According to r2SCAN on r2SCAN+rVV10 geometries, a free-standing (101) film of 6 cation layers cut from tetragonal (P42/nmc) Hf0.5Zr0.5O2 (indexed on a 3.6 × 3.6 × 5.2 Å cell, Hf and Zr in alternate planes, bare, doped with 1 Ca for Hf and 1 O vacancy per 45 Å² cell, dopants in the outermost cation layer) (remark: not checked against measurements; the doped film is only metastable) has a Ca incorporation energy per Ca (rock-salt CaO in, monoclinic HfO2 out) of -1.550 eV per Ca and a doping-induced change in the vacuum level difference (dopant-side surface minus opposite surface) of -0.48 eV.